First-principles data

When BaAg2SiTe2S2 (space group C2) is calculated with r2SCAN+rVV10, the occupied Te 5s band centre relative to the VBM is -11.43 eV, the Te 5p electron count per atom (filled states) is 4.7, the occupied Te 5p band centre relative to the VBM is -2.87 eV, the S 3p electron count per atom (filled states) is 4.9 and the occupied S 3p band centre relative to the VBM is -3.47 eV.